Calculated properties

Compound  Symmetry  Functional  Volume per atom [Å^3/atom]
Rh3Mn  Pmmn  DFT (r2SCAN)  13.8